cubic IrRhAl$_{2}$(110) surface in Fm$\bar{3}$m, no. 225, 8.4 Å film by HSE06 => density of states within about 0.2 eV of the Fermi level 0.338 states/eV per atom
tetragonal AgSn(110) surface in I4/m, no. 87, 7.5 Å film by PBEsol => density of states within about 0.2 eV of the Fermi level 0.408 states/eV per atom
Mg3PtPd2 in P4/mmm, (101) surface, 11.5 Å film by PBEsol => density of states within about 0.2 eV of the Fermi level 0.303 states/eV per atom
monoclinic MnPt$_{2}$Cu$_{6}$(001) surface in C2/m, no. 12, 11.1 Å film by PBEsol (remark: not the ground state) => density of states within about 0.2 eV of the Fermi level 0.401 states/eV per atom, spin polarisation near the Fermi level 1.84 %, largest spin moment on one atom 3.555 μB
Ba2IrNiZn6 in R-3m by r2SCAN => density of states within about 0.2 eV of the Fermi level 0.281 states/eV per atom
tetragonal TiTaCo$_{2}$(110) surface in P4/mmm, no. 123, 8.0 Å film by MS0 => density of states within about 0.2 eV of the Fermi level 0.845 states/eV per atom
cubic CaLaCuGa in F$\bar{4}$3m, no. 216 by LDA => density of states within about 0.2 eV of the Fermi level 0.703 states/eV per atom, mean Fermi velocity 4.311 10⁵ m/s
cubic CoPtZn$_{2}$(110) surface in Fm$\bar{3}$m, no. 225, 8.3 Å film by HSE06 => density of states within about 0.2 eV of the Fermi level 0.278 states/eV per atom, largest spin moment on one atom 1.949 μB
tetragonal AuAg$_{5}$(110) surface in P4/mmm, no. 123, 6.1 Å film by PBEsol => density of states within about 0.2 eV of the Fermi level 0.328 states/eV per atom
monoclinic AuAg$_{5}$Zn$_{6}$(100) surface in C2/m, no. 12, 6.8 Å film by r2SCAN (remark: doubtful: the k-mesh, or the interpolation on it, may be too coarse) => density of states within about 0.2 eV of the Fermi level 0.374 states/eV per atom
Ag2Cu7 in C2/m by r2SCAN => density of states within about 0.2 eV of the Fermi level 0.273 states/eV per atom
tetragonal YRuSi(100) surface in P4/nmm, no. 129, 18.7 Å film by PBEsol => density of states within about 0.2 eV of the Fermi level 0.759 states/eV per atom
trigonal IrRhCoCu(11$\bar{2}$0) surface in P3m1, no. 156, 4.0 Å film by PBEsol => density of states within about 0.2 eV of the Fermi level 1.323 states/eV per atom, spin polarisation near the Fermi level -12.24 %, largest spin moment on one atom 1.868 μB
tetragonal Rh$_{2}$PtIn in I4/mmm, no. 139 by r²SCAN+SOC => density of states within about 0.2 eV of the Fermi level 1.175 states/eV per atom, mean Fermi velocity 1.996 10⁵ m/s
trigonal Pt$_{2}$NiAgAl$_{6}$(11$\bar{2}$0) surface in P3m1, no. 156, 4.2 Å film by PBEsol (remark: doubtful) => density of states within about 0.2 eV of the Fermi level 0.487 states/eV per atom
tetragonal Sr$_{8}$Ag(101) surface in I4/mmm, no. 139, 8.4 Å film by PBEsol (remark: doubtful) => density of states within about 0.2 eV of the Fermi level 1.180 states/eV per atom
NbAu4Ag in P4/mmm, (110) surface, 4.1 Å film by HSE06 (remark: doubtful) => density of states within about 0.2 eV of the Fermi level 0.204 states/eV per atom
tetragonal EuRh$_{2}$Ge$_{2}$(100) surface in I4/mmm, no. 139, 6.2 Å film by PBEsol => density of states within about 0.2 eV of the Fermi level 1.298 states/eV per atom, spin polarisation near the Fermi level 61.34 %, largest spin moment on one atom 6.836 μB
V5Cr in Cmmm, (100) surface, 4.1 Å film by PBEsol => density of states within about 0.2 eV of the Fermi level 1.704 states/eV per atom
hexagonal ZrPdSn in P6$_{3}$/mmc, no. 194 by BEEF-vdW => density of states within about 0.2 eV of the Fermi level 0.708 states/eV per atom
monoclinic IrNiSe$_{4}$ in C2/m, no. 12, 2D form, 2 layers by r²SCAN-L => density of states within about 0.2 eV of the Fermi level 0.599 states/eV per atom
trigonal MgYPt$_{2}$Si$_{2}$(11$\bar{2}$0) surface in P$\bar{3}$m1, no. 164, 4.2 Å film by r²SCAN+SOC => density of states within about 0.2 eV of the Fermi level 0.573 states/eV per atom
tetragonal Au$_{5}$Cu$_{4}$Ge(110) surface in P4/mmm, no. 123, 4.4 Å film by BEEF-vdW => density of states within about 0.2 eV of the Fermi level 0.373 states/eV per atom
MnP-type NiGe by PBEsol => density of states within about 0.2 eV of the Fermi level 0.272 states/eV per atom